compound, symmetry, case, functional, remark, result, lab value
MoNb, "Cmmm, no. 65", -, r2SCAN, -, formation energy -0.08 eV per atom, -
tetragonal silver indium sulfide, -, -, HSE06, -, theoretical energy band gap 1.48 eV, "band gap = 1.87 eV (chalcopyrite, direct)"
Ga3Y6O2(102) slab, "I4/mmm, no. 139", -, r2SCAN+rVV10, -, surface energy per unit area 1.27 J/m2, -
Mg8Hg3ZnS12, P1, -, r2SCANh, -, net spin moment 0.00 μ_B/atom, -
Pt3P2S8, "P-3m1, no. 164", -, r2SCAN+rVV10, -, mean atomic volume 23.6 Å3/atom, -
Pb7BiAl16Te32, I422, -, HSEsol, -, formation energy -0.50 eV per atom, -
Mg3Co3(AsO4)4, P21/c, -, r2SCAN+U, -, formation energy -1.84 eV per atom, -
CuSi23O48, P1, -, r2SCAN, the magnetic order is undecided, "largest site-resolved magnetic moment 1.12 μ_B; Js 0.02 T; lowest energy among non-FM spin configurations, referenced to FM 0.0 meV per magnetic atom", -
ilmenite MnCoO3(0001) slab, -, -, r2SCAN, -, DFT-r2SCAN CH3 adsorption energy 1.26 eV, -
Sc6Mg5Sn, Cmmm, -, r2SCAN, -, mean atomic volume 22.8 Å3/atom, -
BiSc2Te(010) slab, "Pbcm, no. 57", -, r2SCAN+rVV10, -, workfunction 4.18 eV, -
Ni3LaGe2, "Imma, no. 74", -, r2SCAN, -, net spin moment 0.00 μ_B/atom, -
BiSb2Te3, "P-3m1, no. 164", -, r2SCAN, -, mean atomic volume 34.4 Å3/atom, -
HgAs2, C2/m, -, r2SCAN+D4, -, theoretical minimum vertical gap of the isolated monolayer minus its band gap 1.09 eV; IP of the freestanding monolayer 4.87 eV; vacuum level offset ΔE_vac between the two sides of an isolated layer 0.00 eV; theoretical Eg(monolayer) − Eg(bulk) 0.85 eV; net magnetic moment per unit area of a freestanding monolayer 0 μB per nm², -
24R-SiC, R3m, -, r2SCAN, -, theoretical energy band gap 2.10 eV, "band gap = 2.73 eV (24R, indirect, exciton energy gap (exciton binding energy not added), low temperature, optical absorption and luminescence)"
kesterite ZnAg2SiS4, -, -, HSE06+D3, -, theoretical energy band gap 2.95 eV, "ZnAg2SiS4 (monoclinic, Pc): band gap = 3.28 eV (direct)"
CaNiIr, Imma, neutral Ca vacancy, r2SCAN, -, change in net magnetic moment per vacancy -0.71 μ_B, -
Be2Ge2As3P, "C2, no. 5", vanadium dopant on a Ge site, the study of a defect in HSE06 (with r2SCAN's lattice and size correction), -, acceptor transition level of the defect above the valence band maximum (HSE06) 0.07 eV; deepest defect transition level measured from the nearer of the VBM and CBM (HSE06) 0.07 eV, -
BiZn2FeTi2P6O24, "R3, no. 146", "gap: own, wavelength: 589, thickness: 500", r2SCAN+U with independent particles and r2SCAN+U's gap, -, linear absorption coefficient at a wavelength of 589 nm 0.00 per μm; theoretical maximum solar cell efficiency for a film 500 nm thick 11.2 %; ion-clamped dielectric constant within the independent-particle approximation (IPA) 3.75, -
NbPb15Te24, "P1, no. 1", -, r2SCAN+rVV10, -, largest site-resolved magnetic moment 0.79 μ_B; Js 0.01 T, -
chalcopyrite CuAlSe2, I-42d, -, derived from a search for surface states (r2SCAN), may differ on a face or cut of like energy, "semi-local surface gap normalised to the bulk value, Eg,surf/Eg,bulk 100 %", -
ThY2N(013) slab, "Immm, no. 71", -, r2SCAN+rVV10, -, surface energy per unit area 1.23 J/m2, -
SnMgNa2(0001) slab, "P63/mmc, no. 194", -, r2SCAN+rVV10, -, surface energy per unit area 0.32 J/m2, -
C54 titanium digermanide, "Fddd, no. 70", -, PBEsol, -, formation energy -0.52 eV per atom, -
Mn5Co6Si, Immm, (001) surface, RPBE, -, DFT (RPBE) adsorption energy for O* -0.856 eV, -
Mn3Pd5Sn2, R-3m, -, r2SCAN+rVV10, -, mean atomic volume 15.8 Å3/atom, -
Mo3NaTe3, "P63/m, no. 176", -, r2SCAN+rVV10, -, G-modulus 23 GPa; Young's modulus of elasticity 57 GPa, -
Sn5Zn2Hg3Cu10S20, "C2, no. 5", -, HSE06, -, ρ 5.14 g/cm^3; signed distance to the hull of all other phases (positive above) 2 meV/atom, -
Sb8Te9(10-11) slab, "R-3m, no. 166", -, r2SCAN+rVV10, perhaps lowered by a distortion, surface energy per unit area 0.40 J/m2, -
ScCrC2, P63/mmc, (10-12) surface, r2SCAN, -, workfunction 3.58 eV, -
Na4SnSe4, P-421c, -, r2SCAN, -, ρ 3.61 g/cm^3; signed distance to the hull of all other phases (positive above) -30 meV/atom; cohesive energy 3.06 eV per atom, "Na4SnSe4 (tetragonal): density = 3.61 g/cm³ (single crystal, calculated from X-ray cell)"
Sc4As3S, R-3m, -, r2SCAN, -, G-modulus 65 GPa; Young's modulus of elasticity 158 GPa, -